Calculated properties

With PBE0-D3(BJ)//ωB97X-D3(BJ), we obtain for the gas-phase dissociative ionization e⁻ + SiMe2(OtBu) → SiMe2 + OtBu⁺ (rearranged) + 2 e⁻ (remark: not checked against measurements) a minimum energy thermochemically required for the reaction at 0 K of 9.73 eV.
With LDA, we obtain for rutile TiO2 with 2 La_Ti and 1 V_O per 8-f.u. cell (film orientation: (101), in-plane lattice: clamped to MoO2, space group: P1, configuration: lowest in energy found, axes: ideal rutile cell) (remark: the same calculation in r2SCAN+rVV10 missed its lab check; the rutile cell is probably only metastable; the rutile cell is partly reconstructed; for one orientation of the dopants; r2SCAN+rVV10 missed a lab check of how strain shifts anatase's soft mode; undoped rutile TiO2 comes out much too soft) an ω_soft (E ∥ a) of 162 1/cm, a soft-mode wavenumber along b of 105 1/cm, a soft-mode frequency along the c axis of 153 1/cm, a relative weight of the soft mode in the phonon part of the permittivity (E ∥ a) of 0.15, a Δε_soft/ε_ion along b of 0.11 and a ratio of the soft-mode dielectric strength to the ionic permittivity along c of 0.07.
With RPBE + defect scattering theory, we obtain for the point defect W_Al in AlMo3 (Pm-3n, cubic) (remark: not checked against measurements) a specific residual resistivity (dilute limit) of 36.1 μΩ cm per at.%.
Calculations on the (P_Si–V_O) defect complex in α-quartz silicon dioxide (P3221, trigonal) (total magnetic moment 0 μB for q = +1 and 1 μB for q = 0, metastable configuration at q = 0) with DD-r²SCAN (remark: one vibration describes it poorly; such values missed their lab check) yield a Huang–Rhys S of the final charge state +1 after a vertical transition at the geometry of charge state 0 of 97, an effective mode energy in charge state +1, one-dimensional +1/0 configuration coordinate of 22 meV, a Huang–Rhys S of the final charge state 0 after a vertical transition at the geometry of charge state +1 of 100, an effective mode energy in charge state 0, one-dimensional +1/0 configuration coordinate of 22 meV and an emission FWHM at 0 K for hole capture in charge state 0 of 0.64 eV.
Calculations on a ferroelectric o-phase (Pca21) Hf0.5Zr0.5O2 (111) layer between two grounded Ru (0001) contacts (6 cation planes thick, ordered alloy, hcp Ru strained to fit the film, abrupt single-domain model, polarization counted from cubic fluorite, with 1/2 O added and 1/2 H added for each outermost cation at its top interface) with PBEsol on r²SCAN+rVV10 geometries (remark: not checked against measurements) yield a polarisation-induced change in mean electron barrier Δφn (both interfaces, up state minus down state) of 0.09 eV and an energy difference between polarization states (up minus down) of -0.45 J/m^2.
Calculations on the RhSi(011) surface reaction cyclo[CH2CH2CH2CH2CH2]* → cyclo[CH2CH2CH2CH2CH]* + H* (MnP-type phase, silicon termination, unit cell with b < a < c) with optB88-vdW//rev-vdW-DF2 (remark: not checked against measurements) yield a reaction energy for separately adsorbed reactants and products of -0.33 eV.
With r²SCAN + a Boltzmann size-effect model, we obtain for InTi2C MAX phase ((11-20) surface orientation, [1-100] transport direction, no grain boundaries, purely diffuse surface scattering) (remark: not checked against measurements; its bulk resistivity comes from a calculation that missed its lab check) a square-wire resistivity at 295 K and 5 nm linewidth of 22.9 uOhm cm, a square-wire resistivity at 295 K and 10 nm linewidth of 16.2 uOhm cm and a square-wire resistivity at 295 K and 20 nm linewidth of 12.6 uOhm cm.
With rev-vdW-DF2, we obtain for adsorbed Ti(N(CH3)2)(NH) on the nitrogen/titanium-terminated (100) surface of TiN a q_ads (Bader) of -0.31 e, a Δφ on adsorption at 1.07 nm² per adsorbate of 0.07 eV and an upper end of the adsorbate's harmonic vibrational spectrum of 3427 1/cm.
With RPBE ΔSCF on r²SCAN+rVV10 geometries, we obtain for a C atom (in C5CrO5; bonded to Cr, and to 2 Ni and 2 Al of the surface) of reacted Cr(CO)6 (split into C5CrO5 (on Al and Ni) and CO (on Ni)) on bare NiAl(110) (coverage 1.08 per nm²) (remark: its lab check passed, but had no case like this; other products may be lower) a C 1s core-level binding energy (CLBE, Fermi-level reference, aligned to one measured peak) of 282.86 eV.
Calculations on the gas-phase dissociation TaCpCl4⁻ → TaCpCl3 + Cl⁻ with ωB97M-V//ωB97X-D3(BJ) (remark: not checked against measurements) yield an energy of dissociation at 0 K of 2.12 eV.
Calculations on an ordered monolayer of the thiol C11H25NS (R-SH → RS* + ½ H2, R = 11-aminoundecyl) on bare Au(111) (5.49 molecules per nm², 2 per cell) with optB88-vdW on rev-vdW-DF2 geometries (remark: not checked against measurements; without the metal adatoms that real thiolates bind; without the herringbone reconstruction) yield a reaction energy per molecule relative to the uncoated surface and gas-phase molecules (negative = favorable) of -1.79 eV.
Calculations on a free-standing (010) film of 6 cation layers cut from monoclinic (P21/c) Hf0.5Zr0.5O2 (Hf and Zr in alternate planes, 2×1 cell, bare) with HSE06 on r²SCAN+rVV10 geometries (remark: not checked against measurements; the k-mesh can miss a band edge) yield a bulk-referenced electron affinity (average of the two surfaces) of 3.56 eV.
Calculations on Zn-Si co-doped wurtzite Al0.67Sc0.33N with 4.17% Zn and 4.17% Si on the cation sites (relaxed lattice parameters and positions (zero stress), one Al28Sc16Si2Zn2N48 SQS, no configurational averaging) with PBEsol yield an ε⊥(0) relative to c at fixed strain of 10.18 and a c-axis static dielectric constant, strain-clamped of 14.25.
With PBE0-D3(BJ)//ωB97X-D3(BJ), we obtain for gaseous Au(N2) (name: (dinitrogen)gold) (remark: not checked against measurements) an ionisation energy (vertical) of 9.13 eV, an ionization energy (adiabatic, cation rearranged) of 8.12 eV, an EA_v of 2.06 eV, an AEA of 2.08 eV and a first VDE of the corresponding monoanion of 2.09 eV.
Calculations on the gas-phase reaction AlH3 + NH3 → AlH2(NH2) + H2 with CCSD(T)//PBE0-D3(BJ) (remark: not checked against measurements; the barrier from the reactants' complex may be much higher) yield a HTS − ΣH(separated reactants) at 298 K, one step of 6.0 kJ/mol.
Calculations on the point defect W_In in cubic indium sesquioxide (In(C2) site, q = +3, without phonon-carrier scattering, n_def = 1e20 cm⁻³) with HSE06 (partly with r²SCAN force constants) + T-matrix and Boltzmann transport (remark: the same calculation in r2SCAN missed its lab check on dopants that give free carriers; the defect's scattering is probably a little low) yield an avg. phonon-defect relaxation rate 1/τ_def (f = 0.5 THz) of 0.085 ns⁻¹, an avg. phonon-defect relaxation rate 1/τ_def (f = 1 THz) of 1.3 ns⁻¹, an avg. phonon-defect relaxation rate 1/τ_def (f = 1.5 THz) of 7.1 ns⁻¹, an avg. phonon-defect relaxation rate 1/τ_def (f = 2 THz) of 33 ns⁻¹, an avg. phonon-defect relaxation rate 1/τ_def (f = 3 THz) of 140 ns⁻¹ and an avg. phonon-defect relaxation rate 1/τ_def (f = 4 THz) of 130 ns⁻¹.
With r2SCAN, we obtain for polar Pca2₁ Hf0.5Zr0.5O2 containing Ca on 6.25% of cation sites together with compensating O-site vacancies on 3.12% of O sites ((001) film, -2% biaxial strain, Hf15Zr15Ca2O62 SQS cell, single domain, axis 1 = long axis, axis 3 ∥ P (fluorite reference)) (remark: not checked against measurements) a stress-form piezoelectric constant (e33) of -0.45 C/m², a stress-form piezoelectric constant (e31) of -0.19 C/m², a stress-form piezoelectric constant (e32) of -1.64 C/m², a stress-form piezoelectric constant (e15) of 0.05 C/m² and a stress-form piezoelectric constant (e24) of 0.71 C/m².
With optB88-vdW//rev-vdW-DF2, we obtain for the conversion of adsorbed Mo(NH2)Cl2 to adsorbed Mo(HCl)(NH)Cl on Mo/N-terminated β-Mo2N(001) (remark: this method puts whole depositions too far uphill) a reaction energy for separately adsorbed reactants and products of 1.82 eV.
Calculations on the loss of one F atom from adsorbed SiHF3 to the Ni/Si-terminated NiSi(111) surface, leaving SiHF2* and F* with harmonic transition-state theory on RPBE//rev-vdW-DF2 yield a decadic logarithm of the forward rate coefficient in s⁻¹ at 200 °C of 0.6, a decadic logarithm of the forward rate coefficient in s⁻¹ at 300 °C of 2.5, a decadic logarithm of the forward rate coefficient in s⁻¹ at 400 °C of 3.9, a log10 of the reverse rate constant in s⁻¹ at 300 °C, per site at unit coverages of -3.6 and a log10 of the reaction probability per gas-surface collision at 300 °C of -13.7.
Calculations on the isolated neutral S–S diatomic system (b = 0 trajectory on the lowest electronic state found, as a function of relative translational energy) with scalar-relativistic CCSD(T) (remark: not checked against measurements) yield a minimum internuclear distance at a collision energy of 1000 eV of 0.4287 Å and a minimum internuclear distance at a collision energy of 3000 eV of 0.2637 Å.
With rev-vdW-DF2//r²SCAN+rVV10, we obtain for the reaction MoCl5 → MoCl5* (between the inhibitors) at a full inhibitor layer of ethanol (bound by EtOH → C2H5O* + ½ H2; 6.7 per nm²) on bare W(110) (1.48 nm² cell) (remark: not checked against measurements; the adsorbed precursor is ionized, so this holds only at about one per cell; the inhibitors move aside, over an unknown barrier; the top may be a constrained point on the way into the layer) an activation barrier from the adsorbed state of 1.85 eV.
Calculations on the gas-phase Al(CH3)2Cl···Al(C2H5)3 adduct formed prior to ligand exchange to Al(C2H5)(CH3)Cl and Al(C2H5)2(CH3) (singlet state) with ωB97X-D3(BJ) yield a Al-C distance (shorter bond that the reaction breaks) of 1.95 Å, a Al-C Mayer bond order (shorter bond that the reaction breaks) of 1.16, a Al-C distance (longer bond that the reaction breaks) of 2.14 Å, a Al-C Mayer bond order (longer bond that the reaction breaks) of 0.57, an Al···C separation for the shorter bond made in the reaction of 2.13 Å and a Mayer bond order (MBO) of the shorter Al–C bond made in the reaction of 0.55.
With HSE06, we obtain for O vacancy in amorphous In–Ga–O with a cation ratio In:Ga of 1:1 (mean value over the sites) (remark: a learned potential made the glass; not checked against measurements; the RPA puts such levels lower in energy; some of its traps are shallow in r2SCAN, and may ionise in a larger cell) a (+2/0) transition level below the conduction band of -0.26 eV, a position of the +2/0 charge-state transition below the conduction band bottom, once each charge state has taken any downhill hop of -0.32 eV and a +2/0 transition level below the conduction band, with both charges kept at one site of 0.03 eV.
With r²SCAN+rVV10, we obtain for the etch step (*N)SiF3 + HF(g) + H2O(g) → *NH + H2O(g) + SiF4(g) (HF breaking the last Si-N back bond, with H2O as the proton's relay; once the site has reacted with 2 HF; the site also has a dative bond to *NH2) on NH2/NH-terminated a-Si3N4 (4.3 NH2 nm⁻², 4.3 NH nm⁻²) (reacting Si initially bonded to three F (1.61, 1.61, 1.63 Å) and two N (1.72, 2.15 Å), breaking the 1.72 Å bond, cell area 1.16 nm²) (remark: its edge-sharing tetrahedra may be unusually reactive; one patch of a glass that a learned potential made; one site of one small amorphous model; the surface is metastable, as it has a lower form) a length of the newly formed N–H bond in the product of 1.02 Å.